According to RPBE//rev-vdW-DF2, atomic Cl adsorbed on Ni/Si-terminated NiSi(111) precovered with 3.5 N(CH3)2 per nm² (1.16 nm² cell) (remark: the same calculation in rev-vdW-DF2 missed its lab check on clean surfaces) has an Ead (negative = bound) of -2.82 eV and a ΔΔE_ads vs. clean surface (positive = weaker binding) of 0.63 eV.
At the rev-vdW-DF2 level, cyclo[C(CH2CH3)CH2CH2CH2CH] adsorbed on Al-terminated NiAl(100) (remark: this method missed its lab check) shows an Ead (negative = bound) of -1.71 eV and an E_form using CH4 gas and H2 gas as references of 4.17 eV.